Calculated properties

(310)-oriented NiCoCr₄S₈ surface (F-43m), a half-occupied layer of Cr₂S₄ termination above 2 S, from the bulk band edges | DFT-r2SCAN | ionization potential: 5.84 eV
(111)-oriented CaCoTe₂O₈ surface (Cmmm), a half-occupied layer of CoO₂ termination above O, from the bulk band edges | DFT-HSE06 | ionization potential: 7.70 eV
(100)-oriented FeSi₆₄ surface (P-43m), 7 Si (out of 8 Si) termination above FeSi₈, from the bulk band edges | DFT-r2SCAN | ionization potential: 4.81 eV
(10-14)-oriented Na₄CdP₂ surface (R-3m), Na (out of NaP) termination above P (out of NaP) and Na, from the bulk band edges | DFT-HSE06 | ionization potential: 3.42 eV
RbBiSiS4 (P21/c), (10-2) surface, ending in Bi over 2 S, from the bulk band edges | DFT-HSE06 | ionization potential: 5.99 eV
CsTiF4 (P4/nmm), (001) surface, ending in half a plane of Cs over Cs, from the bulk band edges | r2SCAN+U | ionization potential: 2.74 eV
Ca3Si2O7 (Ima2), (100) surface, ending in half a plane of Ca over O, from the bulk band edges | DFT-HSE06 | ionization potential: 7.42 eV
(101)-oriented RbBa₄Sb₃O surface (I4/mcm), a half-occupied layer of RbBa₂ termination above Sb, from the bulk band edges | DFT-HSE06 | ionization potential: 2.88 eV
Cu2GaAlTe4 (I-4), (101) surface, ending in Te over Al, from the bulk band edges | DFT-HSE06 | ionization potential: 5.30 eV
BaZnF4 (Cmc21), (100) surface, ending in BaZnF4 over BaZnF4, from the bulk band edges | DFT-r2SCAN | ionization potential: 6.52 eV
(111)-oriented V(PO₄)F surface (C2/c), OF termination above F (out of OF) and PO, from the bulk band edges | DFT-HSE06 | ionization potential: 10.20 eV
(011)-oriented AgMnSnS₄ surface (Imma), Ag termination above 3 S, from the bulk band edges | DFT-HSE06 | ionization potential: 6.76 eV